Calculated properties

Calculations on a surface Ru atom (bonded to 9 Ru, and to I of the adsorbate; 1.2 Å below the adsorbate-free surface's top heavy atom; one of 5 alike) beside reacted SiI4 (split into ISi (on O and Ru) and 3 × I (on Ru)) on Ru(0001) surface with a 1/4 ML p(2×2) oxygen adlayer in hcp hollow sites (coverage 0.99 per nm²) with RPBE ΔSCF on r2SCAN+rVV10 geometries (remark: its lab check passed, but had no case like this; other products may be lower) yield a Ru 3d5/2 core-level binding energy (CLBE, Fermi-level reference, aligned to one measured peak) of 279.62 eV and a ΔBE(Ru 3d5/2) vs. the substrate peak of -0.37 eV.